Relaxed structures from a DFT study of interstitial F at the 1/2⟨110⟩ 60° dislocation in Pt (Fm-3m)

They can include metastable forms and reference structures, such as a clean host or a free molecule. Learned potentials proposed many of the starting structures, and made any amorphous part.

The host after the guest has left (Pt630), relaxed in PBEsol with the first 426 atoms held:
630
Lattice="42.2779 0 -0.6929 1.1936 27.1104 0.6847 0 0 8.3149" pbc="T T T"
Pt 19.886 1.14 -0.294
Pt 40.86 10.074 -0.264
Pt 42.398 12.442 -0.335
Pt 39.259 14.587 -0.259
Pt 14.929 1.365 -0.198
Pt 23.306 5.441 -0.23
Pt 25.012 7.633 -0.173
Pt 39.349 7.726 -0.17
Pt 36.134 9.88 -0.16
Pt 37.696 12.225 -0.211
Pt 41.211 3.319 -0.053
Pt 33.006 5.25 -0.098
Pt 37.839 5.403 -0.083
Pt 29.799 7.508 -0.136
Pt 34.577 7.553 -0.115
Pt 31.403 9.778 -0.118
Pt 26.667 9.852 -0.117
Pt 39.685 1.034 0.012
Pt 36.293 3.096 -0.031
Pt 23.578 12.271 -0.046
Pt 20.491 14.74 0.061
Pt 6.497 8.136 0.16
Pt 19.104 19.406 0.208
Pt 3.283 10.302 0.276
Pt 1.832 7.935 0.397
Pt 19.376 26.111 0.375
Pt 3.902 3.552 0.641
Pt 0.425 5.613 0.55
Pt 2.385 1.282 0.67
Pt 5.384 5.79 0.67
Pt 7.409 1.505 0.841
Pt 42.799 23.824 0.782
Pt 17.409 1.259 1.143
Pt 40.049 12.33 1.115
Pt 41.607 14.702 1.062
Pt 12.444 1.446 1.191
Pt 19.124 3.394 1.151
Pt 9.064 3.68 1.159
Pt 30.59 5.237 1.244
Pt 25.738 5.352 1.16
Pt 20.866 5.542 1.173
Pt 15.929 5.752 1.247
Pt 27.405 7.556 1.227
Pt 22.625 7.728 1.214
Pt 41.734 7.829 1.162
Pt 38.498 9.97 1.181
Pt 14.135 3.605 1.255
Pt 35.419 5.313 1.308
Pt 40.266 5.507 1.277
Pt 10.762 5.854 1.346
Pt 32.19 7.507 1.269
Pt 36.963 7.631 1.253
Pt 17.899 7.949 1.26
Pt 13.284 8.148 1.343
Pt 29.034 9.793 1.27
Pt 33.769 9.811 1.255
Pt 24.306 9.941 1.27
Pt 19.616 10.17 1.302
Pt 42.171 1.156 1.377
Pt 38.747 3.204 1.353
Pt 8.763 8.133 1.436
Pt 14.958 10.408 1.369
Pt 21.236 12.392 1.36
Pt 16.558 12.638 1.411
Pt 2.049 26.11 1.411
Pt 7.009 26.345 1.436
Pt 10.299 10.499 1.458
Pt 11.866 12.784 1.473
Pt 18.149 14.861 1.467
Pt 13.451 15.044 1.499
Pt 8.742 15.061 1.545
Pt 19.773 17.083 1.526
Pt 15.062 17.283 1.539
Pt 10.327 17.362 1.539
Pt 7.154 19.589 1.536
Pt 3.893 21.74 1.505
Pt 8.726 21.892 1.52
Pt 5.439 24.047 1.453
Pt 5.625 10.413 1.583
Pt 7.17 12.741 1.56
Pt 4.032 14.919 1.631
Pt 5.595 17.263 1.58
Pt 2.381 19.417 1.591
Pt 16.719 19.502 1.596
Pt 11.931 19.631 1.558
Pt 13.566 21.857 1.617
Pt 10.327 24.161 1.561
Pt 4.186 8.041 1.68
Pt 0.937 10.184 1.742
Pt 2.468 12.557 1.679
Pt 0.869 17.07 1.684
Pt 18.426 21.693 1.653
Pt 15.229 24.049 1.711
Pt 11.971 26.372 1.709
Pt 16.908 26.219 1.792
Pt 2.878 5.714 1.933
Pt 1.406 3.435 2.005
Pt 4.893 1.414 2.082
Pt 41.839 25.987 2.124
Pt 6.46 3.672 2.175
Pt 42.273 19.314 2.337
Pt 42.398 12.442 2.437
Pt 40.791 16.959 2.449
Pt 19.886 1.14 2.478
Pt 9.943 1.492 2.474
Pt 21.594 3.28 2.498
Pt 23.306 5.441 2.541
Pt 40.859 10.074 2.507
Pt 39.259 14.587 2.513
Pt 14.929 1.365 2.573
Pt 16.637 3.508 2.587
Pt 18.411 5.65 2.59
Pt 8.079 5.824 2.644
Pt 29.799 7.508 2.636
Pt 25.012 7.633 2.599
Pt 39.349 7.726 2.602
Pt 20.252 7.835 2.617
Pt 36.134 9.88 2.612
Pt 37.696 12.225 2.561
Pt 36.293 3.096 2.741
Pt 41.211 3.319 2.719
Pt 11.615 3.668 2.662
Pt 33.006 5.25 2.674
Pt 37.839 5.403 2.688
Pt 13.394 5.828 2.683
Pt 34.577 7.553 2.657
Pt 15.576 8.061 2.684
Pt 31.403 9.778 2.654
Pt 26.667 9.852 2.654
Pt 21.955 10.049 2.667
Pt 17.285 10.295 2.717
Pt 23.578 12.271 2.726
Pt 39.685 1.034 2.783
Pt 11.017 8.177 2.773
Pt 12.629 10.482 2.798
Pt 18.898 12.518 2.77
Pt 14.214 12.732 2.826
Pt 20.491 14.74 2.833
Pt 2.986 23.939 2.84
Pt 4.534 26.236 2.789
Pt 6.497 8.136 2.932
Pt 7.97 10.47 2.898
Pt 9.519 12.784 2.899
Pt 15.803 14.967 2.87
Pt 11.096 15.078 2.904
Pt 17.423 17.193 2.923
Pt 7.96 17.331 2.938
Pt 12.695 17.344 2.923
Pt 4.767 19.512 2.939
Pt 9.541 19.634 2.925
Pt 1.466 21.637 2.916
Pt 6.312 21.83 2.886
Pt 11.142 21.902 2.95
Pt 7.883 24.131 2.87
Pt 9.486 26.403 2.935
Pt 3.283 10.302 3.048
Pt 4.817 12.664 3.001
Pt 6.387 15.004 2.968
Pt 3.231 17.173 3.01
Pt 19.104 19.406 2.98
Pt 14.325 19.58 2.967
Pt 15.994 21.783 3.035
Pt 12.779 24.121 3.044
Pt 1.679 14.814 3.077
Pt 17.681 23.958 3.103
Pt 19.376 26.111 3.147
Pt 1.832 7.935 3.169
Pt 14.443 26.308 3.173
Pt 0.425 5.613 3.322
Pt 2.385 1.282 3.441
Pt 3.902 3.552 3.412
Pt 5.385 5.79 3.442
Pt 7.409 1.505 3.613
Pt 42.799 23.824 3.553
Pt 41.607 14.702 3.833
Pt 17.409 1.259 3.915
Pt 19.124 3.394 3.923
Pt 9.064 3.68 3.931
Pt 25.738 5.352 3.931
Pt 20.866 5.543 3.944
Pt 41.734 7.829 3.933
Pt 40.049 12.33 3.886
Pt 12.444 1.446 3.963
Pt 14.135 3.605 4.027
Pt 30.59 5.237 4.016
Pt 40.266 5.507 4.048
Pt 15.929 5.752 4.018
Pt 32.19 7.507 4.04
Pt 27.405 7.556 3.998
Pt 36.963 7.631 4.025
Pt 22.625 7.728 3.986
Pt 17.9 7.949 4.032
Pt 29.034 9.793 4.042
Pt 33.769 9.811 4.026
Pt 24.306 9.941 4.042
Pt 38.498 9.97 3.953
Pt 42.171 1.156 4.149
Pt 38.747 3.204 4.125
Pt 35.419 5.313 4.079
Pt 10.763 5.854 4.118
Pt 13.284 8.148 4.114
Pt 19.616 10.17 4.074
Pt 14.958 10.408 4.14
Pt 21.236 12.392 4.132
Pt 8.763 8.133 4.208
Pt 10.299 10.499 4.23
Pt 16.558 12.638 4.183
Pt 11.866 12.784 4.245
Pt 18.149 14.861 4.239
Pt 5.439 24.047 4.225
Pt 2.049 26.11 4.182
Pt 7.009 26.345 4.208
Pt 7.17 12.741 4.331
Pt 13.451 15.044 4.271
Pt 8.742 15.061 4.316
Pt 19.773 17.083 4.298
Pt 15.062 17.283 4.311
Pt 10.327 17.362 4.311
Pt 7.153 19.589 4.308
Pt 11.931 19.631 4.33
Pt 3.893 21.74 4.277
Pt 8.726 21.892 4.292
Pt 10.327 24.161 4.332
Pt 5.625 10.413 4.355
Pt 2.468 12.557 4.45
Pt 4.032 14.919 4.403
Pt 5.595 17.263 4.352
Pt 2.381 19.417 4.362
Pt 16.719 19.502 4.367
Pt 18.426 21.693 4.425
Pt 13.566 21.857 4.389
Pt 4.186 8.041 4.452
Pt 0.937 10.184 4.514
Pt 0.869 17.07 4.456
Pt 15.229 24.049 4.482
Pt 11.971 26.372 4.48
Pt 16.908 26.219 4.564
Pt 2.878 5.714 4.705
Pt 1.406 3.435 4.777
Pt 4.894 1.414 4.854
Pt 6.46 3.672 4.947
Pt 41.839 25.987 4.895
Pt 42.273 19.314 5.109
Pt 19.886 1.14 5.25
Pt 9.943 1.492 5.246
Pt 42.398 12.442 5.208
Pt 40.791 16.959 5.22
Pt 14.929 1.365 5.345
Pt 21.594 3.28 5.27
Pt 23.306 5.441 5.313
Pt 40.859 10.074 5.279
Pt 37.696 12.225 5.332
Pt 39.259 14.587 5.284
Pt 16.638 3.508 5.359
Pt 11.615 3.668 5.433
Pt 33.006 5.25 5.445
Pt 18.412 5.65 5.362
Pt 8.079 5.824 5.416
Pt 29.799 7.508 5.408
Pt 25.012 7.633 5.37
Pt 34.577 7.553 5.428
Pt 39.349 7.726 5.373
Pt 20.252 7.835 5.389
Pt 31.403 9.778 5.425
Pt 26.667 9.852 5.426
Pt 36.134 9.88 5.384
Pt 21.955 10.049 5.439
Pt 36.293 3.096 5.513
Pt 41.211 3.319 5.491
Pt 37.839 5.403 5.46
Pt 13.394 5.828 5.455
Pt 15.576 8.061 5.456
Pt 11.017 8.177 5.545
Pt 17.285 10.295 5.489
Pt 23.578 12.271 5.498
Pt 18.898 12.518 5.542
Pt 39.685 1.034 5.555
Pt 12.629 10.482 5.569
Pt 14.214 12.732 5.597
Pt 20.491 14.74 5.604
Pt 15.803 14.967 5.641
Pt 2.986 23.939 5.612
Pt 7.883 24.131 5.642
Pt 4.534 26.236 5.56
Pt 6.497 8.136 5.703
Pt 7.97 10.47 5.67
Pt 9.519 12.784 5.67
Pt 6.387 15.004 5.739
Pt 11.096 15.078 5.675
Pt 17.423 17.193 5.695
Pt 7.96 17.331 5.71
Pt 12.695 17.344 5.695
Pt 4.767 19.512 5.711
Pt 9.541 19.634 5.697
Pt 14.325 19.58 5.739
Pt 1.465 21.637 5.688
Pt 6.312 21.83 5.658
Pt 11.142 21.902 5.722
Pt 9.486 26.403 5.706
Pt 3.283 10.302 5.819
Pt 4.817 12.664 5.772
Pt 1.679 14.814 5.848
Pt 3.231 17.173 5.782
Pt 19.104 19.406 5.751
Pt 15.994 21.783 5.807
Pt 12.779 24.121 5.815
Pt 1.832 7.935 5.94
Pt 17.68 23.958 5.875
Pt 19.376 26.111 5.919
Pt 14.443 26.308 5.944
Pt 0.425 5.613 6.093
Pt 2.385 1.282 6.213
Pt 3.902 3.552 6.184
Pt 5.385 5.79 6.213
Pt 42.799 23.824 6.325
Pt 7.409 1.505 6.384
Pt 41.607 14.702 6.605
Pt 17.409 1.259 6.687
Pt 12.444 1.446 6.735
Pt 19.124 3.394 6.695
Pt 9.064 3.68 6.702
Pt 25.738 5.352 6.703
Pt 20.866 5.543 6.716
Pt 41.734 7.829 6.705
Pt 38.498 9.97 6.725
Pt 40.049 12.33 6.658
Pt 14.135 3.605 6.798
Pt 30.59 5.237 6.788
Pt 40.266 5.507 6.82
Pt 15.929 5.752 6.79
Pt 32.19 7.507 6.812
Pt 27.405 7.556 6.77
Pt 36.963 7.631 6.797
Pt 22.625 7.728 6.758
Pt 17.9 7.949 6.803
Pt 29.034 9.793 6.814
Pt 33.769 9.811 6.798
Pt 24.306 9.941 6.814
Pt 19.616 10.17 6.846
Pt 42.171 1.156 6.921
Pt 38.747 3.204 6.897
Pt 35.419 5.313 6.851
Pt 10.762 5.854 6.889
Pt 13.284 8.148 6.886
Pt 14.958 10.408 6.912
Pt 21.236 12.392 6.904
Pt 8.763 8.133 6.98
Pt 10.299 10.499 7.002
Pt 16.558 12.638 6.954
Pt 11.866 12.784 7.017
Pt 18.149 14.861 7.011
Pt 13.451 15.044 7.042
Pt 3.893 21.74 7.048
Pt 5.439 24.047 6.996
Pt 2.049 26.11 6.954
Pt 7.009 26.345 6.979
Pt 5.625 10.413 7.126
Pt 7.17 12.741 7.103
Pt 8.742 15.061 7.088
Pt 19.773 17.083 7.07
Pt 5.595 17.263 7.123
Pt 15.062 17.283 7.083
Pt 10.327 17.362 7.083
Pt 2.381 19.417 7.134
Pt 16.719 19.502 7.139
Pt 7.153 19.589 7.08
Pt 11.931 19.631 7.101
Pt 8.726 21.892 7.063
Pt 10.327 24.161 7.104
Pt 4.186 8.041 7.224
Pt 2.468 12.557 7.222
Pt 4.032 14.919 7.174
Pt 0.869 17.07 7.227
Pt 18.426 21.693 7.196
Pt 13.566 21.857 7.16
Pt 0.937 10.184 7.286
Pt 15.229 24.049 7.254
Pt 16.908 26.219 7.336
Pt 11.971 26.372 7.252
Pt 1.406 3.435 7.549
Pt 2.878 5.714 7.477
Pt 4.893 1.414 7.625
Pt 6.46 3.672 7.718
Pt 41.839 25.987 7.667
Pt 42.273 19.314 7.88
Pt 9.943 1.492 8.018
Pt 21.594 3.28 8.042
Pt 40.791 16.959 7.992
Pt 16.637 3.508 8.131
Pt 18.411 5.65 8.134
Pt 11.615 3.668 8.205
Pt 8.079 5.824 8.187
Pt 13.393 5.828 8.227
Pt 20.252 7.835 8.16
Pt 15.576 8.061 8.227
Pt 21.955 10.049 8.211
Pt 11.017 8.177 8.317
Pt 17.285 10.295 8.261
Pt 12.629 10.482 8.341
Pt 18.898 12.518 8.314
Pt 4.533 26.236 8.332
Pt 7.97 10.47 8.442
Pt 14.214 12.732 8.369
Pt 9.519 12.784 8.442
Pt 15.803 14.967 8.413
Pt 11.096 15.078 8.447
Pt 6.312 21.83 8.429
Pt 2.986 23.939 8.384
Pt 7.883 24.131 8.414
Pt 4.817 12.664 8.544
Pt 6.387 15.004 8.511
Pt 17.423 17.193 8.467
Pt 7.96 17.331 8.482
Pt 12.695 17.344 8.467
Pt 4.767 19.512 8.483
Pt 9.541 19.634 8.468
Pt 14.325 19.58 8.511
Pt 1.465 21.637 8.46
Pt 11.142 21.902 8.493
Pt 9.485 26.403 8.478
Pt 1.679 14.814 8.62
Pt 3.231 17.173 8.554
Pt 15.994 21.783 8.578
Pt 17.68 23.958 8.647
Pt 12.779 24.121 8.587
Pt 14.443 26.308 8.716
Pt 24.826 0.915 -0.37
Pt 29.762 0.766 -0.285
Pt 26.504 3.087 -0.288
Pt 28.166 5.28 -0.195
Pt 31.406 2.979 -0.138
Pt 28.278 12.093 -0.077
Pt 32.986 12.081 -0.123
Pt 29.862 14.354 -0.052
Pt 34.557 14.402 -0.139
Pt 34.724 0.798 -0.014
Pt 25.169 14.496 0.011
Pt 31.428 16.641 -0.037
Pt 32.961 19.007 -0.015
Pt 26.768 16.726 0.054
Pt 22.111 16.962 0.12
Pt 28.44 18.987 0.079
Pt 30.978 21.285 0.077
Pt 23.828 19.183 0.163
Pt 25.806 21.382 0.176
Pt 20.866 21.591 0.25
Pt 27.6 23.53 0.167
Pt 29.29 25.691 0.232
Pt 32.671 23.462 0.269
Pt 22.61 23.738 0.27
Pt 24.325 25.874 0.278
Pt 34.324 25.638 0.582
Pt 36.347 21.352 0.757
Pt 37.831 23.591 0.782
Pt 39.348 25.862 0.752
Pt 41.306 21.531 0.871
Pt 27.291 0.828 1.022
Pt 22.359 1.022 1.046
Pt 39.897 19.208 1.022
Pt 24.053 3.176 1.091
Pt 38.444 16.843 1.144
Pt 28.954 3.017 1.151
Pt 35.341 12.139 1.225
Pt 36.91 14.48 1.191
Pt 32.248 0.738 1.26
Pt 33.849 3.011 1.324
Pt 30.632 12.061 1.29
Pt 25.925 12.167 1.324
Pt 32.209 14.357 1.294
Pt 33.757 16.672 1.294
Pt 35.229 19.007 1.259
Pt 37.2 0.908 1.405
Pt 27.514 14.403 1.368
Pt 22.829 14.614 1.423
Pt 29.098 16.655 1.396
Pt 30.706 18.963 1.42
Pt 24.441 16.838 1.476
Pt 26.15 19.072 1.51
Pt 28.344 21.308 1.51
Pt 30.119 23.471 1.534
Pt 21.476 19.298 1.577
Pt 33.656 21.318 1.56
Pt 23.322 21.483 1.603
Pt 25.097 23.625 1.606
Pt 26.805 25.77 1.62
Pt 20.139 23.853 1.695
Pt 31.791 25.648 1.723
Pt 21.848 25.993 1.715
Pt 35.274 23.472 2.02
Pt 36.84 25.73 2.112
Pt 40.326 23.708 2.188
Pt 38.854 21.429 2.26
Pt 24.826 0.915 2.402
Pt 29.762 0.766 2.487
Pt 26.504 3.087 2.484
Pt 37.541 19.103 2.509
Pt 31.406 2.979 2.634
Pt 28.166 5.279 2.577
Pt 32.986 12.081 2.648
Pt 34.557 14.402 2.633
Pt 36.102 16.731 2.609
Pt 28.278 12.093 2.695
Pt 29.862 14.354 2.72
Pt 31.428 16.641 2.735
Pt 34.724 0.798 2.758
Pt 25.169 14.496 2.782
Pt 26.768 16.727 2.825
Pt 32.961 19.007 2.756
Pt 30.979 21.286 2.849
Pt 22.111 16.962 2.891
Pt 28.441 18.988 2.852
Pt 23.827 19.183 2.934
Pt 25.806 21.382 2.947
Pt 27.6 23.53 2.939
Pt 20.866 21.591 3.021
Pt 32.672 23.462 3.041
Pt 22.611 23.738 3.042
Pt 29.29 25.691 3.004
Pt 24.325 25.875 3.05
Pt 34.325 25.638 3.354
Pt 36.348 21.352 3.528
Pt 39.348 25.862 3.524
Pt 41.306 21.531 3.642
Pt 37.831 23.591 3.553
Pt 27.291 0.828 3.794
Pt 22.359 1.022 3.818
Pt 39.897 19.209 3.793
Pt 28.954 3.017 3.923
Pt 24.053 3.176 3.862
Pt 38.444 16.843 3.915
Pt 32.248 0.738 4.032
Pt 35.341 12.139 3.996
Pt 36.91 14.48 3.963
Pt 35.228 19.007 4.031
Pt 33.849 3.011 4.095
Pt 30.632 12.061 4.061
Pt 25.925 12.167 4.096
Pt 27.514 14.403 4.139
Pt 32.209 14.356 4.066
Pt 33.758 16.672 4.066
Pt 37.2 0.908 4.177
Pt 22.829 14.614 4.195
Pt 29.097 16.655 4.168
Pt 24.441 16.838 4.248
Pt 30.708 18.963 4.192
Pt 26.15 19.072 4.281
Pt 21.476 19.298 4.349
Pt 28.344 21.309 4.282
Pt 33.656 21.318 4.331
Pt 30.12 23.471 4.305
Pt 23.322 21.483 4.375
Pt 25.097 23.626 4.377
Pt 26.805 25.77 4.392
Pt 20.139 23.853 4.467
Pt 31.791 25.648 4.495
Pt 21.848 25.993 4.487
Pt 35.274 23.472 4.792
Pt 36.84 25.73 4.884
Pt 38.853 21.429 5.032
Pt 40.326 23.708 4.959
Pt 24.826 0.915 5.173
Pt 29.762 0.766 5.258
Pt 26.504 3.087 5.256
Pt 28.166 5.28 5.349
Pt 37.541 19.103 5.281
Pt 31.406 2.979 5.405
Pt 32.986 12.081 5.42
Pt 34.557 14.402 5.404
Pt 36.103 16.731 5.381
Pt 34.724 0.798 5.53
Pt 28.278 12.093 5.466
Pt 29.862 14.354 5.492
Pt 31.428 16.641 5.507
Pt 32.962 19.007 5.529
Pt 25.169 14.496 5.554
Pt 26.768 16.726 5.597
Pt 28.44 18.988 5.623
Pt 30.979 21.285 5.621
Pt 22.111 16.962 5.663
Pt 23.827 19.183 5.706
Pt 25.806 21.382 5.719
Pt 27.6 23.53 5.711
Pt 20.866 21.591 5.793
Pt 32.672 23.462 5.813
Pt 22.611 23.738 5.813
Pt 29.29 25.691 5.775
Pt 24.325 25.874 5.822
Pt 34.324 25.638 6.126
Pt 36.348 21.352 6.3
Pt 37.831 23.591 6.325
Pt 39.348 25.862 6.295
Pt 41.306 21.531 6.414
Pt 27.291 0.828 6.565
Pt 22.359 1.022 6.59
Pt 24.053 3.176 6.634
Pt 39.896 19.208 6.565
Pt 28.954 3.017 6.694
Pt 36.91 14.48 6.734
Pt 38.444 16.843 6.687
Pt 32.247 0.738 6.803
Pt 30.632 12.061 6.833
Pt 35.341 12.139 6.768
Pt 32.209 14.356 6.838
Pt 33.757 16.672 6.838
Pt 35.229 19.007 6.803
Pt 37.2 0.908 6.948
Pt 33.849 3.011 6.867
Pt 25.925 12.167 6.867
Pt 27.514 14.403 6.911
Pt 29.097 16.655 6.939
Pt 22.829 14.614 6.966
Pt 24.441 16.838 7.02
Pt 30.706 18.963 6.963
Pt 26.15 19.072 7.053
Pt 21.476 19.298 7.12
Pt 28.343 21.308 7.054
Pt 33.656 21.318 7.103
Pt 23.322 21.483 7.147
Pt 30.119 23.471 7.077
Pt 25.097 23.625 7.149
Pt 20.139 23.853 7.238
Pt 26.805 25.77 7.164
Pt 31.79 25.648 7.266
Pt 21.848 25.993 7.258
Pt 35.274 23.472 7.564
Pt 40.326 23.709 7.731
Pt 36.84 25.73 7.655
Pt 38.853 21.429 7.803
Pt 37.542 19.103 8.053
Pt 36.102 16.731 8.152

The defect in the perfect supercell (FPt243), relaxed in PBEsol with the first 27 atoms held:
244
Lattice="21.6026 0 1.3858 12.0015 20.3671 1.3858 0 0 8.3149" pbc="T T T"
Pt 5.601 4.526 1.386
Pt 12.002 6.789 1.386
Pt 8.001 4.526 2.772
Pt 4.801 6.789 2.772
Pt 24.003 6.789 2.772
Pt 20.803 9.052 2.772
Pt 5.601 4.526 4.157
Pt 12.002 6.789 4.157
Pt 18.402 9.052 4.157
Pt 23.203 9.052 4.157
Pt 20.002 11.315 4.157
Pt 8.001 4.526 5.543
Pt 4.801 6.789 5.543
Pt 24.003 6.789 5.543
Pt 20.803 9.052 5.543
Pt 5.601 4.526 6.929
Pt 12.002 6.789 6.929
Pt 18.402 9.052 6.929
Pt 23.203 9.052 6.929
Pt 20.002 11.315 6.929
Pt 8.001 4.526 8.315
Pt 4.801 6.789 8.315
Pt 24.003 6.789 8.315
Pt 20.803 9.052 8.315
Pt 18.402 9.052 9.701
Pt 23.203 9.052 9.701
Pt 20.002 11.315 9.701
Pt 2.408 0.002 1.382
Pt 7.21 0 1.382
Pt 11.976 0.007 1.375
Pt 16.73 0.124 1.411
Pt 4.003 2.267 1.384
Pt 8.803 2.266 1.383
Pt 13.588 2.293 1.375
Pt 18.409 2.286 1.377
Pt 10.4 4.526 1.384
Pt 15.199 4.562 1.379
Pt 7.199 6.782 1.387
Pt 16.803 6.806 1.382
Pt 8.803 9.03 1.389
Pt 13.605 9.063 1.383
Pt 10.416 11.279 1.396
Pt 15.203 11.326 1.382
Pt 12.003 13.587 1.387
Pt 13.597 15.841 1.386
Pt 30.385 15.859 2.746
Pt 31.987 18.119 2.745
Pt 0.006 0.003 2.768
Pt 4.824 0.007 2.763
Pt 9.597 -0.001 2.767
Pt 19.183 0.011 2.765
Pt 14.334 0.052 2.764
Pt 1.604 2.269 2.768
Pt 6.41 2.267 2.768
Pt 11.197 2.271 2.767
Pt 15.986 2.335 2.765
Pt 20.805 2.259 2.768
Pt 3.201 4.53 2.769
Pt 12.799 4.541 2.769
Pt 22.405 4.527 2.77
Pt 17.608 4.553 2.767
Pt 9.602 6.782 2.771
Pt 14.401 6.809 2.769
Pt 19.207 6.794 2.77
Pt 11.211 9.04 2.769
Pt 6.399 9.05 2.77
Pt 16.003 9.065 2.77
Pt 25.6 9.051 2.772
Pt 8.004 11.31 2.767
Pt 12.812 11.321 2.768
Pt 17.604 11.317 2.77
Pt 22.402 11.312 2.771
Pt 27.201 11.312 2.769
Pt 9.601 13.584 2.765
Pt 14.4 13.585 2.768
Pt 19.201 13.573 2.768
Pt 24.003 13.571 2.768
Pt 28.806 13.576 2.765
Pt 16.007 15.833 2.767
Pt 20.796 15.831 2.766
Pt 25.59 15.83 2.762
Pt 11.174 15.864 2.766
Pt 12.8 18.106 2.766
Pt 17.62 18.099 2.767
Pt 22.382 18.094 2.765
Pt 27.069 18.136 2.799
Pt 2.461 0.03 4.144
Pt 16.729 0.125 4.114
Pt 8.803 9.031 4.149
Pt 10.417 11.281 4.138
Pt 12.003 13.588 4.148
Pt 13.598 15.841 4.146
Pt 15.244 18.104 4.137
Pt 29.532 18.159 4.149
Pt 7.215 0.003 4.153
Pt 11.978 0.008 4.157
Pt 4.018 2.279 4.153
Pt 8.806 2.267 4.154
Pt 13.589 2.293 4.156
Pt 18.409 2.287 4.154
Pt 10.401 4.527 4.155
Pt 20.008 4.532 4.153
Pt 15.199 4.562 4.156
Pt 7.198 6.783 4.155
Pt 16.803 6.806 4.156
Pt 21.604 6.792 4.156
Pt 13.606 9.063 4.155
Pt 15.203 11.326 4.156
Pt 24.804 11.314 4.155
Pt 16.8 13.577 4.155
Pt 21.601 13.57 4.154
Pt 26.411 13.58 4.152
Pt 18.402 15.833 4.154
Pt 23.187 15.826 4.153
Pt 27.994 15.859 4.151
Pt 20.004 18.098 4.153
Pt 24.738 18.097 4.151
Pt 4.84 0.015 5.54
Pt 9.6 0 5.539
Pt 14.373 0.028 5.542
Pt 0.12 0.104 5.539
Pt 1.626 2.304 5.54
Pt 6.415 2.27 5.541
Pt 11.197 2.271 5.54
Pt 15.992 2.311 5.546
Pt 20.805 2.276 5.535
Pt 3.206 4.539 5.542
Pt 12.8 4.539 5.541
Pt 17.608 4.543 5.541
Pt 22.404 4.537 5.539
Pt 9.602 6.776 5.54
Pt 14.4 6.81 5.542
Pt 19.206 6.793 5.542
Pt 6.393 9.034 5.539
Pt 11.209 9.034 5.536
Pt 16.003 9.065 5.542
Pt 25.6 9.05 5.541
Pt 7.995 11.253 5.53
Pt 12.803 11.322 5.539
Pt 17.603 11.317 5.542
Pt 22.401 11.312 5.541
Pt 27.201 11.312 5.538
Pt 9.624 13.445 5.488
Pt 14.394 13.589 5.542
Pt 19.2 13.573 5.541
Pt 24.003 13.572 5.538
Pt 28.806 13.577 5.538
Pt 16.004 15.841 5.539
Pt 20.795 15.831 5.54
Pt 25.591 15.83 5.54
Pt 12.942 18.131 5.49
Pt 17.625 18.104 5.536
Pt 22.383 18.095 5.541
Pt 27.069 18.136 5.501
Pt 11.189 15.856 5.553
Pt 30.389 15.86 5.557
Pt 31.987 18.121 5.554
Pt 29.401 18.264 6.685
Pt 2.46 0.03 6.935
Pt 7.215 0.003 6.927
Pt 11.987 0.008 6.923
Pt 16.784 0.025 6.921
Pt 4.018 2.279 6.93
Pt 8.805 2.266 6.927
Pt 13.591 2.284 6.923
Pt 18.407 2.261 6.923
Pt 10.401 4.525 6.927
Pt 20.005 4.531 6.926
Pt 15.199 4.555 6.925
Pt 7.198 6.777 6.928
Pt 16.804 6.802 6.926
Pt 21.604 6.794 6.928
Pt 8.802 9.014 6.927
Pt 13.603 9.066 6.926
Pt 10.41 11.256 6.924
Pt 15.2 11.327 6.926
Pt 24.794 11.31 6.924
Pt 11.99 13.58 6.925
Pt 16.798 13.58 6.926
Pt 21.602 13.572 6.926
Pt 26.396 13.575 6.919
Pt 18.401 15.835 6.926
Pt 23.198 15.83 6.925
Pt 28.023 15.849 6.925
Pt 13.6 15.856 6.924
Pt 15.264 18.118 6.925
Pt 20.003 18.099 6.927
Pt 24.767 18.102 6.933
Pt 10.783 18.262 6.916
Pt 31.207 20.358 6.925
Pt 0.004 0.002 8.31
Pt 4.824 0.007 8.318
Pt 9.598 -0.001 8.31
Pt 14.371 0.028 8.301
Pt 1.603 2.268 8.313
Pt 6.409 2.267 8.314
Pt 11.195 2.27 8.31
Pt 15.991 2.311 8.299
Pt 20.804 2.274 8.315
Pt 3.201 4.53 8.315
Pt 12.799 4.539 8.311
Pt 17.608 4.543 8.309
Pt 22.403 4.536 8.315
Pt 9.601 6.776 8.315
Pt 14.4 6.811 8.311
Pt 19.206 6.793 8.313
Pt 6.393 9.032 8.315
Pt 11.209 9.034 8.316
Pt 25.594 9.043 8.314
Pt 16.003 9.065 8.312
Pt 7.994 11.251 8.32
Pt 12.802 11.322 8.312
Pt 17.602 11.317 8.313
Pt 22.399 11.312 8.313
Pt 27.174 11.279 8.311
Pt 28.748 13.436 8.31
Pt 14.393 13.589 8.309
Pt 19.201 13.574 8.312
Pt 24.004 13.574 8.31
Pt 30.393 15.432 8.313
Pt 16.003 15.841 8.31
Pt 20.8 15.832 8.31
Pt 25.615 15.839 8.308
Pt 11.187 15.855 8.294
F 30.468 17.49 8.307
Pt 17.621 18.103 8.314
Pt 22.39 18.098 8.309
Pt 27.181 18.119 8.306
Pt 9.624 13.441 8.358
Pt 12.936 18.129 8.358
Pt 20.008 4.531 9.699
Pt 21.605 6.792 9.701
Pt 24.795 11.31 9.7
Pt 16.8 13.578 9.696
Pt 21.602 13.572 9.697
Pt 26.396 13.574 9.699
Pt 18.403 15.834 9.696
Pt 23.197 15.829 9.693
Pt 28.02 15.848 9.69
Pt 15.242 18.105 9.711
Pt 20.003 18.098 9.694
Pt 24.765 18.101 9.684
Pt 31.205 20.355 9.691
Pt 29.393 18.258 9.927
